Calculated properties

formula & symmetry & case & method & remark & result & experiment \\
\hline
MoTc3AlB4 & Pmm2 & - & HSE06 & - & ρ 8.34 g/cc & - \\
CdSb & Immm & - & r2SCAN & - & enthalpy of formation 0.04 eV/atom & CdSb (Pbca): formation enthalpy = -14.4 kJ/mol (298 K) \\
Nb$_2$Pd$_2$Ga & I4/mmm & - & r2SCAN & - & net magnetization 0.00 μB per atom & - \\
Na$_3$Y(BO$_3$)$_2$ & Pnma & - & r2SCAN & - & ρ 3.16 g/cc; atomisation energy per atom 5.75 eV/atom & - \\
CsCaAuHg$_3$ & P6/mmm & - & r2SCAN & - & ρ 8.54 g/cc; E$_{compound}$ − E$_{competing}$ phases 43 meV atom⁻¹; atomisation energy per atom 1.70 eV/atom; density of states at the Fermi level 0.44 per eV per atom & - \\
Zn$_2$AlSbSe$_2$ & Imm2 & - & a calculation of effective masses (r²SCAN on HSE06's structure, without spin-orbit coupling) & or more & highest hole effective mass in any crystal direction 50 mₑ & - \\
ZrNi$_2$Si$_2$ & I4/mmm & - & phonons alone in PBEsol, at 300 K & - & electron mean free path at room temperature 8.7 nm & - \\
Cs2HfF6 & P-3m1 & - & r2SCAN & - & ρ 5.27 g/cc; E$_{compound}$ − E$_{competing}$ phases -43 meV atom⁻¹; atomisation energy per atom 5.16 eV/atom & - \\
NO2ClF2 & P-1 & - & an optimally tuned hybrid (PBE-based) & - & calculated lowest direct band gap minus fundamental band gap from the optimally tuned hybrid 0.09 eV; tuned short-range Fock exchange fraction α 57.5 %; Wannier spread Ω of the orbital used for tuning 1.82 Å² & - \\
Li$_2$LaAl$_4$ & R-3m & - & PBEsol & - & net magnetization 0.00 μB per atom & - \\
La$_3$BeCl$_3$ & Pm-3m & - & PBEsol & - & resistivity ρ at 300 K 60.1 μΩ cm & - \\
Bi2AuGeSe5 & P2/m & gap: own, wavelength: 589, thickness: 500 & r²SCAN with spin-orbit coupling, by independent particles and with the shift to r²SCAN+rVV10's gap & - & α$_{SOC}$(589 nm) 57.76 per μm; solar cell efficiency limit η$_{max}$ at 500 nm absorber thickness including spin-orbit interaction 3.6 %; electronic part of the relative permittivity at the IPA level with spin-orbit effects 27.08 & - \\